HSE06 on r2SCAN geometries run on 4H-SiC (P63mc) with a substitutional Ge concentration of 1.0×10²¹/cm³ (2.08% of C lattice sites), periodically repeated neutral dopants, k site coordinated by 4 Si, r2SCAN lattice constants of the pristine host, site symmetry 3m, no SOC (remark: not checked against measurements; another form is close in energy, and other methods may prefer it) finished: shift on doping of the lowest level into which the conduction band edge splits = -0.080 eV, spectral weight of the lowest level into which the conduction band edge splits = 16 %, shift on doping of the second-lowest level into which the conduction band edge splits = -0.027 eV, spectral weight of the second-lowest level into which the conduction band edge splits = 54 %, shift on doping of the third-lowest level into which the conduction band edge splits = 0.070 eV, spectral weight of the third-lowest level into which the conduction band edge splits = 16 %
optB88-vdW//rev-vdW-DF2 run on MoOBr2* → MoBr2* + O* on the Si-terminated Mo5Si3(110) surface (remark: this method puts whole depositions too far uphill) finished: reaction energy (each species adsorbed separately) = -0.74 eV
r²SCAN run on zinc-blende Si0.5Ge0.5, fluorine–oxygen defect pair (F_i–O_i), atomically ordered alloy, defect with charge q = +1 (remark: such values missed their lab check; one k-point can split like atoms by about 0.3 eV) finished: initial-state Ge 2p binding-energy shift from the perfect crystal (one atom 2.3 Å from the defect's centre) = 1.30 eV, initial-state Ge 2p binding-energy shift from the perfect crystal (mean over 2 atoms 3.0 Å from the defect's centre) = 0.04 eV, initial-state Ge 2p binding-energy shift from the perfect crystal (one atom 3.1 Å from the defect's centre) = 0.52 eV, initial-state Ge 2p binding-energy shift from the perfect crystal (mean over 4 atoms 4.3 Å from the defect's centre) = 0.32 eV
r2SCAN+rVV10//rev-vdW-DF2 run on adlayer of dmbd on Ru/Si-terminated CsCl-type RuSi(110), 1.7 nm² cell, dmbd: 2,3-dimethylbutadiene (remark: not checked against measurements) finished: mean adsorption energy per adsorbate (negative if bound) (0.6 per nm²) = -1.61 eV, mean adsorption energy per adsorbate (negative if bound) (1.2 per nm²) = -1.54 eV, mean adsorption energy per adsorbate (negative if bound) (1.8 per nm²) = -1.37 eV, mean adsorption energy per adsorbate (negative if bound) (2.4 per nm²) = -1.18 eV
PBEsol on HSE06 geometries run on C (Fd-3m), interstitial N, charge 0, spin 1/2, about C2v symmetry, nucleus: C with 1 N at 1.38 Å and 3 C at 1.49 to 1.60 Å, 2.17 Å from the atom with the most spin, mean of 2 alike finished: isotropic ¹³C hyperfine coupling a = 59.8 MHz, axial ¹³C hyperfine coupling b (A∥ = a + 2b) = 5.00 MHz, net spin on the atom (in its Voronoi cell) = 0.036 electrons
r2SCAN+rVV10//PBE0-D3(BJ) run on the gas-phase reaction Zr(CH3O)(MeCp)2(CH3) → Zr(MeCp)2(CH3) + CH3O (remark: not checked against measurements) finished: reaction enthalpy at 298 K = 409.2 kJ/mol
HSE06 ΔSCF on r2SCAN+rVV10 geometries run on OH-terminated amorphous InGaZnO4 (6.9 OH nm⁻²), surface O atom (bonded to 2 H and Zn; donating an H bond to Cl, donating 2 H bonds to O; 0.2 Å below the adsorbate-free surface's top heavy atom) beside reacted ClF3 (split into ClF2O (with O from the slab, on In) and F (on In)), adsorbate coverage of 0.86 per nm² (remark: its lab check passed, but had no case like this; one small patch, and a learned potential made the glass; the surface is metastable, as it has a lower form; other products may be lower) finished: core-level O 1s binding energy (from the vacuum level of the adsorbate-free surface, calibrated to one measured line) = 538.11 eV, core-level O 1s binding-energy shift (relative to the substrate's own line) = 3.58 eV
LAK on r2SCAN geometries run on indium zinc oxide (amorphous, 1 In per 2 Zn), H atom (neighbours Zn at 1.74 Å (which has 3 O), Zn at 1.85 Å (4 O), In at 2.04 Å (4 O); nearest O at 2.58 and 2.65 Å) at an O vacancy holding one H (charge 0; as H on metal; the missing O was bonded to 1 In and 2 Zn; nearest metals Zn at 1.8 Å, Zn at 2.0 Å, In at 2.1 Å, In at 3.2 Å and Zn at 3.3 Å) (remark: not checked against measurements; a learned potential made the glass; it may ionize in a larger cell; this form is never the stable one in HSE06) finished: isotropic ¹H hyperfine coupling = 12.4 MHz, principal ¹H hyperfine value (smallest in size) = 11.1 MHz, principal ¹H hyperfine value (middle in size) = 11.6 MHz, principal ¹H hyperfine value (largest in size) = 14.4 MHz
LAK run on La2Ru3Ge5 (Ibam), r2SCAN structure, axes c < a < b finished: product ρλ of resistivity and mean free path (constant mean free path, along a) = 78.6 ×10⁻¹⁶ Ω m², product ρλ of resistivity and mean free path (constant mean free path, along b) = 155 ×10⁻¹⁶ Ω m², product ρλ of resistivity and mean free path (constant mean free path, along c) = 53.7 ×10⁻¹⁶ Ω m², product ρλ of resistivity and mean free path (constant mean free path, from the conductivity's mean over directions) = 79.3 ×10⁻¹⁶ Ω m²
r2SCAN on HSE06 geometries run on low quartz (SiO2), fluorine–fluorine defect pair (F_O–F_O), charge +1, spin 1/2, about C1 symmetry, nucleus: O with 2 Si at 1.59 to 1.63 Å, 1.59 Å from the atom with the most spin, the higher in isotropic coupling's size of 2 such (remark: this charge is never the stable one; in a test radical the isotropic part was over 25% off the all-electron value) finished: isotropic ¹⁷O hyperfine coupling a = -52.6 MHz, axial ¹⁷O hyperfine coupling b (A∥ = a + 2b) = -14.4 MHz
PBEsol on r2SCAN+rVV10 geometries run on a free-standing (110) film of 8 cation layers cut from polar orthorhombic (Pca21) Hf0.5Zr0.5O2, polar axis c, Hf and Zr in alternate planes, with 1 HCl taken up on each face per 37 Å² cell (remark: not checked against measurements; sensitive to the arrangement of H) finished: magnitude of the difference between its faces' vacuum levels = 0.00 eV
rev-vdW-DF2 run on hydroxylated monoclinic HfO2(-111), with 2.3 terminal OH and 2.3 bridging OH per nm², band of the bend of OH bonded to two Hf (the higher in wavenumber of 2 such; 3 modes per cell), 1.3 nm² cell (remark: not checked against measurements) finished: infrared intensity (per cell, field normal to the surface) = 0.7 km/mol
PBE0-D3(BJ)//ωB97X-D3(BJ) run on gas-phase ion-pair dissociation e⁻ + RuS2 → RuS⁺ + S⁻ + e⁻ (remark: not checked against measurements; a ground state's spin is unsure) finished: thermochemical threshold energy at 0 K = 9.78 eV
harmonic transition-state theory on r2SCAN+rVV10//rev-vdW-DF2 run on the reaction MoO2I2* + Si* → MoO2I* + SiI* on Mo(321) (remark: the same calculation in rev-vdW-DF2 missed its lab check on barriers; no saddle, and the path may rise further) finished: log10 of the forward rate constant in s⁻¹ (200 °C, per site at unit coverages) = -11.0, log10 of the forward rate constant in s⁻¹ (300 °C, per site at unit coverages) = -6.7, log10 of the forward rate constant in s⁻¹ (400 °C, per site at unit coverages) = -3.7
HSE run on ordered Ga0.125Al0.875N (Cm), substitutional tin on the gallium site (Sn_Ga), ordered alloy, elemental reference states for all atomic chemical potentials (remark: not checked against measurements) finished: formation energy with Fermi level in mid gap = 2.27 eV, most stable charge with Fermi level in mid gap = 1 e, formation energy with Fermi level at valence band top (charge +1) = -0.34 eV, formation energy with Fermi level at valence band top (charge -1) = 8.63 eV
rev-vdW-DF2 run on Si(001)-2×1 without spectator adsorbates, band of the Ge-Si stretch of SiH bonded to Ge and two Si (mixed with the motion of the slab's own bonds; one mode per cell) at the reacting site after the step SiH2* → SiH* + H* (bridging neighbouring atoms of two dimers in one row (Si and Ge)), 2.4 nm² surface cell (remark: the product may have lower forms) finished: mean length of the stretching bonds = 2.440 Å
RPBE ΔSCF on r2SCAN+rVV10 geometries run on clean Ru(0001) surface, Ru atom (in C9H9O3Ru; bonded to 7 C) of the adsorbed product of the step Ru(dmbd)(CO)3 → C9H9O3Ru* + H* (Ru(dmbd)(CO)3 dissociates at a C-H bond of one of the diene's methyls; dmbd = 2,3-dimethylbutadiene), adsorbate coverage of 0.99 per nm² (remark: not checked against measurements; the product may have lower forms; a charge-transfer final state, so the main line may lie higher; less sure for a transition metal in a compound) finished: core-level Ru 3d5/2 binding-energy shift (relative to Ru bonded to 7 C in gaseous Ru(dmbd)(CO)3, after adding the adsorbate-free surface's work function) = -1.19 eV
r²SCAN run on C dangling bond backed by three Si near the nitrided SiO2/4H-SiC interface on the polar faces, 0.9 Å into the 4H-SiC from interface 2, the C face, (000-1), of 4H-SiC against nitrided SiO2, total charge 0, reaction: C• + H2 → C-H + H (remark: one path at one site in one model; the same calculation in HSE06 missed its lab check) finished: energy of the initial state relative to the neutral dangling bond alone and H2 in the gas = 0.62 eV, energy of the transition state relative to the neutral dangling bond alone and H2 in the gas = 0.76 eV, energy of the final state relative to the neutral dangling bond alone and H2 in the gas = 0.67 eV, reaction energy from separated reactants to separated products = 0.39 eV
optB88-vdW//rev-vdW-DF2 run on Si2H6* + F* → SiH3SiH2* + HF* on the Si-terminated IrSi(011) surface (b < a < c) (remark: not checked against measurements; an adsorbate has partly split) finished: reaction energy (each species adsorbed separately) = -0.14 eV
DD-RSH-CAM run on zinc-blende AlAs (F-43m), palladium interstitial (Pd_i) (remark: a lower state may be missing; a further charge may be stable; this method missed its lab check) finished: highest stable charge = 1 e, lowest stable charge = 0.00 e
ωB97M-V//ωB97X-D3(BJ) run on the gas-phase ion-pair formation e⁻ + SiCl2Br2 → SiClBr2⁺ + Cl⁻ + e⁻ (remark: not checked against measurements) finished: thermochemical threshold energy at 0 K = 8.64 eV
r2SCAN with semicore states run on amorphous Ga-Zn oxide (Ga:Zn = 1:2), Ga atom (bonded to 5 O at 1.87 to 2.08 Å), defect-free, quenched sample 1 (remark: such values missed their lab check; a learned potential made the glass) finished: quadrupole coupling C_Q of ⁷¹Ga = -11.9 MHz
r²SCAN run on tetragonal (P42/nmc) HfO2 with La on 12.5% of the cation sites and F on 6.25% of the anion sites, stress-free, one quasi-random Hf28La4O60F4 cell (remark: not checked against measurements; the tetragonal cell is distorted, and is tetragonal only on average) finished: shortest edge of the pseudocubic cell = 5.182 Å, middle edge of the pseudocubic cell = 5.190 Å, longest edge of the pseudocubic cell = 5.208 Å
r²SCAN run on wz-GaN:Mg,Zr with 8.33% Mg and 8.33% Zr as percentages of all cation sites, (0001) film, biaxial strain ε = 0%, one Ga40Mg4Zr4N48 quasirandom cell, no domain walls (remark: the same calculation in r2SCAN+rVV10 missed its lab check) finished: piezoelectric constant d33,f of a clamped film (along its normal) = 3.71 pm/V
HSE run on β-Si3N4, oxygen interstitial (O_i), charge +1, spin 1/2, about C1 symmetry, nucleus: N with 1 O at 1.30 Å and 2 Si at 1.80 Å, with the most spin finished: net p spin on the atom (in its PAW sphere) = 0.407 electrons
r²SCAN run on Al1 Ni1 (Pm-3m), (110) face, Ni atom 0.18 Å beneath the outermost atom of a relaxed 1×1 slab, Ni–Al-terminated on both sides, thickness 16.2 Å, interlayer spacing 2.02 Å at the cleavage plane finished: outward displacement from the bulk site = -0.10 Å, lateral displacement from the bulk site = 0.00 Å, Bader charge = -1.71 e, shortest Ni-Al distance = 2.39 Å
r2SCAN+rVV10 run on amorphous Si2N2O, reaction Si-O + HBr → Si-Br + H-O of one molecule with one Si-O bond, at one 1.6 Å bond picked as typical, with the attacked Si bonded to 3 O and 1 N, and the leaving O to 2 Si at an angle of 145° to the bond (remark: this method missed its lab check on reaction energies; a learned potential made the glass; other bonds change too; the attacked bond doesn't fully break) finished: free energy of reaction (each gas at 1 bar, 25 °C) = 2.98 eV, free energy of reaction (each gas at 1 bar, 400 °C) = 3.61 eV, free energy of reaction (each gas at 1 bar, 900 °C) = 4.43 eV
HSE06 on r2SCAN geometries run on amorphous In-Ga oxide (In:Ga = 1:2), O atom (bonded to 3 Ga; 3.00 Å from the defect) at an O vacancy holding one H (charge +1; as H on metal; the missing O was bonded to 1 In and 2 Ga; nearest metals Ga at 1.9 Å, Ga at 2.0 Å, In at 2.3 Å, In at 3.3 Å and Ga at 3.5 Å) (remark: such values missed their lab check; a learned potential made the glass) finished: quadrupole coupling C_Q of ¹⁷O = 6.76 MHz
CCSD(T)//ωB97X-D3(BJ) run on gas-phase dissociative ionization e⁻ + TeH(SMe) → TeH + SMe⁺ + 2 e⁻ (remark: not checked against measurements) finished: thermochemical threshold energy at 0 K = 11.24 eV
r²SCAN run on non-crystalline In2O3, O atom (bonded to 3 In; 3.04 Å from the defect) at an O vacancy (charge +2; the missing O was bonded to 4 In; nearest metals In at 2.1 Å, In at 2.2 Å, In at 2.9 Å, In at 3.0 Å and In at 3.9 Å) (remark: such values missed their lab check; a learned potential made the glass) finished: quadrupole coupling C_Q of ¹⁷O = 5.36 MHz, field-gradient asymmetry η = 0.55
ωB97X-D3(BJ) run on gaseous CH2CN⁺, singlet, cation of: cyanomethyl radical finished: zero-point energy = 0.866 eV, lowest harmonic wavenumber = 255 cm-1, highest harmonic wavenumber = 3220 cm-1
PBEsol on r2SCAN geometries run on As1 Ga1 (F-43m), shear displacement of 1/2[1-10] across the (111) slip plane, shuffle set, εxx = εyy = +2% with x and y in the slip plane (remark: not checked against measurements) finished: unstable stacking fault energy (relaxed only along the normal) = 1179 mJ/m²